Simulation summary

At the HSE06 on r²SCAN geometries level, an In atom (bonded to 5 O; to 6 O without the defect; 2.37 Å from the defect) at an O vacancy holding one H (charge +1; as H on metal; the missing O was bonded to 4 In; nearest metals In at 2.1 Å, In at 2.2 Å, In at 2.4 Å, In at 2.8 Å and Zn at 3.7 Å) in a-InZnO (In:Zn = 2:1) (remark: such values missed their lab check, which had only other elements; a learned potential made the glass; the structure isn't a minimum in HSE06) shows a nuclear quadrupole interaction constant C_Q(¹¹⁵In) of -167 MHz.

According to HSE06 on r²SCAN geometries, an In atom (bonded to 5 O; to 6 O without the defect; 2.36 Å from the defect) at an O vacancy holding two H (charge 0; as two H on metals; the missing O was bonded to 3 In; nearest metals In at 1.8 Å, In at 2.3 Å, In at 2.4 Å, In at 3.1 Å and In at 3.3 Å) in a-InZnO (In:Zn = 5:1) (remark: such values missed their lab check, which had only other elements; a learned potential made the glass) has a nuclear quadrupole interaction constant C_Q(¹¹⁵In) of 100 MHz.

According to HSE06 on r²SCAN geometries, an In atom (neighbours O at 2.09, 2.12, 2.18 and 2.21 Å; H at 1.81 Å; nearest metal Ga at 3.20 Å; 1.81 Å from the defect) at an O vacancy holding two H (charge 0; as two H on metals; the missing O was bonded to 2 In and 2 Ga; nearest metals In at 1.9 Å, Ga at 2.1 Å, In at 2.1 Å, Ga at 2.9 Å and Ga at 3.4 Å) in a-InGaO (In:Ga = 2:1) (remark: such values missed their lab check, which had only other elements; a learned potential made the glass; includes a lasting rearrangement of the glass) has a nuclear quadrupole interaction constant C_Q(¹¹⁵In) of -171 MHz and a η$_Q$ of 0.52.